crystal  system  theory  remark  change in transition-state energy from the clean surface, with both energies relative to the gas [eV]
reaction Ru(PhEt)(chd)* + O* → Ru(chd)* + cyclo[C(CH2CH3)(O)CHCHCHCHCH]* on Ru(0001) precovered with 7.5 O per nm²  1.59 nm² cell, PhEt: ethylbenzene, chd: 1,3-cyclohexadiene  optB88-vdW//rev-vdW-DF2  the same calculation in rev-vdW-DF2 missed its lab check on clean surfaces' barriers; the clean surface's value is doubtful; only an estimate, as no saddle converged; the clean surface's cell may differ in width; it binds differently on the clean surface  0.79
the reaction RhCl(PF3)2* → RhCl(PF3)* + PF3* on Rh(111) precovered with 10.2 Si per nm²  1.57 nm² cell  rev-vdW-DF2  this method missed its lab check on clean surfaces' barriers; the surface itself rearranges; only an estimate, as no saddle converged; the clean surface's value is doubtful  -0.10
reaction Mo(CH2CHCH2)Cp(CO)2* → MoCp(CO)2* + CH2CHCH2* on Mo(110) precovered with 4.6 H per nm²  surface cell area 1.75 nm²  rev-vdW-DF2  this method missed its lab check on clean surfaces' barriers; only an estimate, as no saddle converged; the clean surface's value is doubtful  0.06